HSE06 hybrid DFT gives TaVNbRu [P4mm] a computed band gap of 0.00 eV. DFT-LDA gives MnAlPb [I4mm, #107] (remark: doubtful: it relaxed to a cell whose proportions differ from the given one's by over 8%) a net moment of 1.11 μB/atom. r2SCAN meta-GGA predicts that Cu2CdHfSe2Te2 [Fmm2] (+1% biaxial strain in the (001) plane) has a longest distance from Hf to its first shell of neighbours of 2.741 Å and a strain normal to the (001) plane of -1.354 %. DFT-LDA gives Ba$_{4}$PCl$_{5}$ [Immm, #71] (remark: doubtful: it includes the strain energy of another functional's geometry) an energy of formation of -2.33 eV/atom. rSCAN gives Te2Se [P63mc] (+1% uniaxial strain along [1-100]) a computed band gap of 0.58 eV. BEEF-vdW predicts that WRu$_{2}$Pt [P4/mmm, #123] has an energy of formation of -0.15 eV/atom. GGA-PBEsol gives AuGaSeS [C2, #5] a volume of 24.4 Å³/atom. r2SCAN meta-GGA predicts that Ag$_{4}$Cu [I4/mmm, #139] has an energy of formation of 0.05 eV/atom.